First-principles data

[rev-vdW-DF2] YScGa4N6 in Cm, -2.4% biaxial strain in the (001) plane (remark: doubtful): harmonic average of the effective mass of holes over crystal directions = 1.380 m_0
[DFT (PBE)] Al4N3Cl3, sheet, on the lattice of Ga4N3Cl3: harmonic average of the effective mass of holes over crystal directions = 2.295 m_0
[DFT (PBEsol)] Al5In2P2Sb5 in Cm: harmonic average of the effective mass of holes over crystal directions = 0.264 m_0
[DFT (PBE)] InScO3 in C2/m: harmonic average of the effective mass of holes over crystal directions = 2.660 m_0
[DFT (PBE)] tetragonal zirconium(IV) oxide, +3.38% shear strain between [110] and [001] (remark: doubtful): harmonic average of the effective mass of holes over crystal directions = 1.510 m_0
[DFT (PBE)] SnHfSi2O8 in Immm: harmonic average of the effective mass of holes over crystal directions = 1.699 m_0, polycrystalline shear modulus in the Voigt-Reuss-Hill approximation = 123.4 GPa, Young's modulus (Voigt–Reuss–Hill average) = 312.8 GPa, Voigt-Reuss-Hill Poisson ratio ν_VRH = 0.267, aggregate compressional wave velocity V_P = 7.745 km/s
[DFT (PBEsol)] ordered In0.5Ga0.5AlS3 in R3: harmonic average of the effective mass of holes over crystal directions = 0.625 m_0
[DFT (r2SCAN)] Al2Ga3InP6 in Pm: harmonic average of the effective mass of holes over crystal directions = 0.405 m_0
[DFT (PBE)] ZnO in R-3m, on the lattice of NiO (remark: doubtful): harmonic average of the effective mass of holes over crystal directions = 0.749 m_0; vs lab value: unstrained ZnO (P63mc): hole mass 0.59 m_e (overall value)
[DFT (r2SCAN)] AsNbO4 in Pnna (remark: doubtful): harmonic average of the effective mass of holes over crystal directions = 3.158 m_0
[r²SCAN+D3(BJ)] Ca2SrF6 in I4/mmm, +2% biaxial strain in the (001) plane: harmonic average of the effective mass of holes over crystal directions = 2.086 m_0, strain energy = 5.909 meV atom⁻¹, average in-plane stress (tensile positive) = 3.267 GPa
[optB88-vdW] TiSiC2 in P3m1, +3% biaxial strain in the (0001) plane (remark: doubtful): harmonic average of the effective mass of holes over crystal directions = 1.692 m_0